Simulation summary

Task: estimate the dielectric-dependent range-separated hybrid r2SCAN result for Si on W's site in free-standing monolayer 2H-WSe2 (remark: such values missed their lab check).
Answer: (1+/0) donor level above the valence band 0.34 eV, (1+/0) donor level below the conduction band 2.24 eV, ε(+1/0) vs. vacuum -5.43 eV, (0/1-) acceptor level above the valence band 1.41 eV, (0/1-) acceptor level below the conduction band 1.17 eV and ε(0/-1) vs. vacuum -4.36 eV

Task: estimate the HSE06 ΔSCF on r2SCAN+rVV10 geometries result for an O atom (bonded to C and Si; O-C 1.41 Å, O-Si 1.68 Å) of intact adsorbed Si(OEt)4 on amorphous HfO2 with 6.7 OH groups/nm² (adsorption density 0.84 nm⁻²) (remark: not checked against measurements; one small patch, and a learned potential made the glass; a bond of the surface opens).
Answer: O 1s CLS (ref. O bonded to C and Si in Si(OEt)4 gas) -1.09 eV

Q: What does CCSD(T)//ωB97X-D3(BJ) give for the gas-phase ion-pair formation e⁻ + Hdmae → CH2NMe2⁺ + CH2OH⁻ + e⁻ (parent molecule: 2-dimethylaminoethanol) (remark: not checked against measurements)?
A: The thermochemical threshold at 0 K is 9.07 eV.

Task: estimate the rev-vdW-DF2 result for the CO(ads) layer on C49-TiSi2(021) (Si-term., a < c < b) (slab cell with a surface area of 1.36 nm²) (remark: not checked against measurements).
Answer: mean adsorption energy per adsorbate at 0.7 per nm² (negative values mean binding) -1.13 eV, mean adsorption energy per adsorbate at 2.2 per nm² (negative values mean binding) -1.15 eV, mean adsorption energy per adsorbate at 3.7 per nm² (negative values mean binding) -1.16 eV, mean adsorption energy per adsorbate at 5.9 per nm² (negative values mean binding) -1.14 eV, mean adsorption energy per adsorbate at 7.4 per nm² (negative values mean binding) -1.12 eV and mean adsorption energy per adsorbate at 9.6 per nm² (negative values mean binding) -0.94 eV